Computed values

crystal  symmetry  system  functional  surface energy [J/m2]
ScNiZn  Cmcm  (021) surface, no spin  DFT (r2SCAN)  1.63
rhombohedral Hg2TeSe(11-20)  R3m  -  r2SCAN+rVV10  0.25
Hf6Rh7Al16  Fm-3m  (100) surface  DFT (r2SCAN)  2.08
orthorhombic LaPdSn2(131)  Cmcm  -  DFT (r2SCAN)  0.77